Task: estimate the DFT-r2SCAN result for CaCuO₂ in P4/mmm (uniaxial ε_[100] = +2%, ε⊥ = 0).
Answer: calculated electronic band gap 0.00 eV
Measurements on unstrained CaCuO2 (P4/mmm) find a band gap of 1.5 eV.

Q: What does HSE06+BSE give for SbGaO₂S in P4mm?
A: The n at 589 nm including e–h interaction is 3.007.

Task: estimate the DFT-r2SCAN result for Ba₅S₄Se in C2/m.
Answer: ΔHf -2.43 eV per atom

Q: What does DFT-r2SCAN give for VFeRhPt in Pmmm (uniaxial ε_[001] = +1%, ε⊥ = 0) (remark: doubtful; without LO-TO splitting)?
A: The maximum zone-center phonon frequency (no LO-TO splitting) is 215 1/cm.

Q: What does B3LYP give for CsKAuP in P21/m?
A: The calculated minimum direct band gap is 1.799 eV.

Q: What does r²SCAN+rVV10 give for Pb₂GeSSe₅ in P3m1 (in the Sn₂GeSSe₅ lattice)?
A: The softest optical mode frequency at q = 0 (negative if unstable) is 15.92 1/cm.

Q: What does DFT-PBEsol give for ZrTiGe2O8 in Immm?
A: The bulk modulus B is 220 GPa.

Task: estimate the DFT-r2SCAN result for V3GaO8 in Cm (-3.6% uniaxial strain along [010], other dimensions held) (remark: without LO-TO splitting).
Answer: maximum zone-center phonon frequency (no LO-TO splitting) 965 1/cm